Simulation summary

crystal  space group  theory  result
CrCmO3  Pnma  r2SCAN+U  sizes of spin moments (with spin-orbit coupling, Cr) 2.38 μB; sizes of spin moments (with spin-orbit coupling, Cm) 6.20 μB
copper palladium nitride (PdCu3N)  Pm-3m  r2SCAN  absorption of a small sphere in water (400 to 700 nm) 9.6 μm²/μm³; absorption of a small sphere in water (700 to 1350 nm) 2.4 μm²/μm³